Calculated properties

| Compound | Symmetry | Theory | Remark | E_form [eV per atom] |
|---|---|---|---|---|
| monoclinic PtPdGeSi | Cc, monoclinic | DFT-PBE | doubtful: it includes the strain energy of another functional's geometry | -0.5 |